Calculated properties

Within TASK, a free-standing 2D crystal of orthorhombic Ge₂SeTe (Pmc2₁) (3 ML) (remark: doubtful: the cells may differ in a second way, such as a distortion that only some of them made, so their differences needn't come from the stated change) is found to have an ionization potential of 4.04 eV.
Within DFT-PBEsol, the orthorhombic Cu₂LiCsBr₄ (100) surface (I222) (9.8 Å thick film) is found to have an ionization potential of 5.30 eV.
Within rVV10, a sheet of In3GaSe3S (Pm) (2 layers) (remark: doubtful) is found to have an ionization potential of 5.69 eV.
Within optPBE-vdW, a free-standing 2D crystal of tetragonal ThOPo (P4/nmm) (1 monolayer) is found to have an ionization potential of 5.28 eV.
Within DFT-r2SCAN, a film, in (100) orientation, of CuLi₅O₄ (ca. 10 Å thick, in the ordered crystal's own setting, outermost Li sites occupied by Na) is found to have an ionization potential of 2.35 eV.
Within DFT-PBEsol, the (11-20) surface of CuInO3 (R3m) (8.5 Å film) (remark: doubtful: the cells may differ in a second way, such as a distortion that only some of them made, so their differences needn't come from the stated change) is found to have an ionization potential of 5.87 eV.
Within EV93, the orthorhombic Si₂GeSn (010) surface (Fmm2) (slab thickness 9.7 Å, H-passivated) is found to have an ionization potential of 4.23 eV.
Within WC, the (101) surface of Cs2Ga3 (I4/mmm) (5.8 Å film) is found to have an ionization potential of 1.54 eV.
A (100) film of Fr2SnI4 (about 12 Å thick (on the ordered crystal's own axes)) was studied in SCAN+rVV10, where its ionization potential equals 4.67 eV.
Within DFT-r2SCAN, a sheet of GeBiSbTe4 is found to have an ionization potential of 5.14 eV.
Within TASK, the monoclinic GaCuBeSe₃ (010) surface (Cm) (5.7 Å thick film) is found to have an ionization potential of 5.13 eV.
Within rev-vdW-DF2, a free-standing 2D crystal of monoclinic PtSn₄S₁₀ (C2/m) (1 monolayer) is found to have an ionization potential of 6.59 eV.
Neutral Se on the Sn site (Se_{Sn}) (next to 4 S and 2 Se) in a sheet of Sn₃S₂Se₄ (27-atom host supercell) was studied in DFT (LDA), where its ionization potential equals 6.19 eV.
Within r2SCAN+D3(BJ)-ATM, a free-standing 2D crystal of Mo₂SSe₂Te (remark: doubtful) is found to have an ionization potential of 5.57 eV.
Within HSE03, the hexagonal ZnCdMgS₃ (10-10) surface (P6₃mc) (10.3 Å thick film) is found to have an ionization potential of 4.73 eV.
the monoclinic indium orthoniobate (010) surface (P2/c) (11.6 Å thick film) was studied in DFT-PBEsol, where its ionization potential equals 7.03 eV.
The (11-20) surface of Mg2SeTe (P3m1) (13.2 Å film) was studied in PBEsol+D3(BJ), where its ionization potential equals 5.82 eV.
the hexagonal SrLiP (11-20) surface (P-6m2) (10.6 Å thick film) was studied in DFT-r2SCAN, where its ionization potential equals 3.16 eV.
A free-standing 2D crystal of monoclinic SnHf₂Se₅Te (Cm) (2 ML) was studied in MS-PBEl (remark: doubtful), where its ionization potential equals 5.38 eV.
Within DFT-HSE06, a free-standing 2D crystal of bismuth selenide bromide (remark: doubtful) is found to have an ionization potential of 6.67 eV.
Within PBEsol+D3, the tetragonal AgCs₅Br₄ (110) surface (I4/mmm) (14.5 Å thick film) is found to have an ionization potential of 3.30 eV.
the tetragonal Ga₂GeTe (110) surface (I-42d) (12.6 Å thick film) was studied in HISS, where its ionization potential equals 5.15 eV.
the trigonal NiLi₂O₂ (0001) surface (P-3m1) (14.8 Å thick film) was studied in WC, where its ionization potential equals 2.33 eV.
A sheet of Hf4PtS10 (C2/m) (1 layer) was studied in HSE06+D3(BJ) (remark: doubtful: the run may have ended in a false, metastable or unconverged electronic or spin state), where its ionization potential equals 6.83 eV.
the tetragonal AcLi₂BS₄ (100) surface (I-42m) (12.6 Å thick film) was studied in DFT-r2SCAN, where its ionization potential equals 6.19 eV.
Within HSE06+D3, a free-standing 2D crystal of monoclinic bismuth thiobromide (P2₁/m) (5 ML) is found to have an ionization potential of 6.92 eV.
Within TASK, a free-standing 2D crystal of monoclinic PtSnS₂Se₂ (Cm) (2 ML) (remark: doubtful) is found to have an ionization potential of 5.28 eV.
Within DFT-PBEsol, a free-standing 2D crystal of TiHf₂S₂Se₄ is found to have an ionization potential of 5.41 eV.
Within DFT-HSE06, the monoclinic Zr₂Sc₂O₇ (010) surface (C2/m) (8.9 Å thick film) is found to have an ionization potential of 7.89 eV.
A free-standing 2D crystal of orthorhombic Sc₂O₂ClBr (Pmm2) (1 monolayer) was studied in DFT (LDA) (remark: doubtful), where its ionization potential equals 7.58 eV.
Within TASK, the tetragonal AgKC₂ (110) surface (P4/mmm) (14.9 Å thick film) is found to have an ionization potential of 5.10 eV.
Within DFT-r2SCAN, the rhombohedral AgMgCl₃ (11-20) surface (R-3) (13.0 Å thick film) is found to have an ionization potential of 7.23 eV.